| Crystal | Space group | System | Functional | Remark | Surface energy σ [J/m^2] |
|---|---|---|---|---|---|
| Ag1 Au1 K2 O4(010) surface | Amm2 | 8.6 Å thick | HSEsol | doubtful: it includes the strain energy of another functional's geometry | 0.20 |